Computed values

formula; case; functional; shortest bond from adsorbate C to surface Co [Å]
CO on clean Co(0001); coverage 1.19 per nm², intact; vdW-DF2; 1.99